Calculated properties

DFT (PBEsol) gives a 2D form of SnO (tin monoxide) an electron affinity of 2.5 eV.
DFT (LDA) predicts that Pb₂SSe (space group P4/nmm) (applied [100]–[001] shear of +0.75%) (remark: without LO-TO splitting) has a highest optical phonon frequency at Γ of 184 cm⁻¹.